Compound  Symmetry  Theory  Result  expt.
orthorhombic Ba3Os2C4  Cmmm  a learned potential, on a structure that the potential relaxed and DFT didn't  mean atomic volume of the structure optimised with a machine-learned potential and not with DFT 23.06 Å³ per atom; E_f (MLIP energy and geometry, not DFT-relaxed) 0.321 eV atom⁻¹; MLP-predicted formation energy with respect to competing phases for a structure relaxed by the MLP only, without DFT 409 meV/atom  -
tetragonal VH2  I4/mmm  r²SCAN  mass density 4.44 g/cm^3; energy above the lowest-energy combination of other phases -96 meV/atom; cohesive energy Ec 3.40 eV atom⁻¹; density of states at the Fermi level 0.41 per eV per atom  VH2 (Fm-3m): density 4.51 g/cm³, cohesive energy 3.42 eV per atom